r2SCAN+rVV10 with HSE06 band edges run on orthorhombic AlGaN2(100) [wurtzite (11-20)]/tetragonal AlGaAs2(112) [zincblende (110)] heterostructure finished: valence band offset (AlGaN2 relative to AlGaAs2) = -1.82 eV, conduction band offset (AlGaN2 relative to AlGaAs2) = 0.814 eV